DFT results

Within HSE06, In4BAs3Sb2 in Cm is found to have an average volume per atom of 27.2 Å³/atom. Within LDA, CsHO in No. 36 ((001) in-plane biaxial strain of +3%) is found to have an average volume per atom of 16.7 Å³/atom.